Calculated properties

crystal, symmetry, case, functional, result
Ta4SiC2, "Cmcm, No. 63", dilute Cr dopant, PBEsol, heat of solution of Cr 0.13 eV; heat of solution of Cr at saturation 0.61 eV; change of volume by one atom of Cr -5.1 Å³
PrO(NO3), Aem2, -, r2SCAN+D4, density 4.56 g/cm³; energy above competing phases 34 meV/atom
La4WSi5O18, "Pm, No. 6", -, r2SCAN, density 4.80 g/cm³; cohesive energy 6.66 eV/atom
SrSmAlO4, "I4mm, No. 107", -, r2SCAN+rVV10, volume 12 Å³ per atom
La2NiSb2, "P63/mmc, No. 194", -, r2SCAN+rVV10, density 6.93 g/cm³; energy above competing phases 45 meV/atom; cohesive energy 4.96 eV/atom; states at Fermi level 0.16 per eV per atom
(10-2) LaAg3Au surface, "P21/m, No. 11", -, r2SCAN, work function 3.6 eV
CaHf(BO3)2, "R-3, No. 148", -, a fit to the RPA's screening (on r2SCAN's bands), inverse range of the screening 1.45 Å⁻¹
Hf7RuPd16Sn8, "Fm-3m, No. 225", -, r2SCAN, density 11.88 g/cm³; energy above competing phases 119 meV/atom; cohesive energy 5.08 eV/atom; states at Fermi level 0.41 per eV per atom